tetragonal AgAlTe₂ (silver aluminum telluride) (space group #122), (100)-plane biaxial strain: +3%
functional: mBJ
CBM effective mass: 0.18 m_0

Be2CuInTe4 (space group I-42m)
functional: DFT-LDA
CBM effective mass: 0.32 m_0

tetragonal Cd₄BeSe₅ (space group #82)
functional: DFT (PBEsol)
CBM effective mass: 0.09 m_0

orthorhombic GaKTe₂ (space group #66)
functional: DFT (r2SCAN)
CBM effective mass: 0.85 m_0